Computed values

formula  space group  system  theory  result
Al2GaPAs2  Imm2, No. 44  biaxial ε∥ = -3%, (100) plane  r2SCAN  elastic strain energy 22.25 meV atom⁻¹; average in-plane stress (σxx + σyy)/2 (tensile > 0) -5.478 GPa
Sr2RuSe4 (strontium ruthenium selenide)  I4/mmm, No. 139  -  PBEsol  DOS within ~0.2 eV of EF 0.810 states/eV per atom